Computed values

orthorhombic Tl2Cu2SnSe4(110) slab in Fmm2, 8.0 Å thick film | SOGGA | calculated Eg 0.82 eV
tetragonal Ca2LaY(110) slab in P4mm, 5.3 Å thick film | r2SCAN+SOC | calculated Eg 0.00 eV
monoclinic Hf5TiN5(100) slab in C2/m, 14.1 Å thick film | SCAN+rVV10 | calculated Eg 0.00 eV
trigonal Zn6Se5Te(10-10) slab in P31m, 12.1 Å thick film | HSE06 | calculated Eg 2.80 eV
CrMnAl2, film with its surfaces parallel to the (110) planes, thickness: approx. 10 Å | WC | calculated Eg 0.00 eV
CsRb2Au3As2 in C2/m | HSE06 | calculated Eg 1.72 eV
tetragonal Fe4Pd5 in I4/mmm | HISS | calculated Eg 0.00 eV
triclinic GaAlBP3 in P1 | HSE06 | calculated Eg 1.59 eV
rhombohedral cobalt(III) chloride (CoCl3) in R-3, two-dimensional crystal, 3-layer-thick film | HSE06 | calculated Eg 3.41 eV
trigonal PtCu2(10-10) slab in P-3m1, 4.6 Å thick film | HSE12s | calculated Eg 0.00 eV
L12-ordered CrPt3 | HISS | calculated Eg 0.00 eV
orthorhombic InGaBSb3(100) slab in Imm2, 4.1 Å thick film | HSE06 | calculated Eg 0.87 eV